Task: estimate the r²SCAN result for rhombohedral LaPd4In2Al [R-3m].
Answer: La 5d orbital occupancy per atom 1.9, centre of gravity of the occupied La 5d states with respect to the Fermi energy -2.02 eV, La 4f orbital occupancy per atom 0.1, centre of gravity of the occupied La 4f states with respect to the Fermi energy -1.83 eV, Pd 4d orbital occupancy per atom 9.3 and centre of gravity of the occupied Pd 4d states with respect to the Fermi energy -3.35 eV

Q: What does r²SCAN give for tetragonal Ca2AgGe [P4/mmm]?
A: The real relative permittivity (n² − k²) at 633 nm is -4.5 and the ε2 at 633 nm is 12.